Calculated properties

PBEsol on rescaled r2SCAN geometries gives a free-standing (110) slab, 0.75 nm thick, of cubic cobalt disilicide (CoSi2) (Fm-3m) (4 atomic planes, ordered array of 5 N adatoms per nm² on the upper surface) (remark: not checked against measurements) an energy of adsorption per nitrogen atom from 1/2 N2, negative when bound, neglecting zero-point vibrations of -0.04 eV.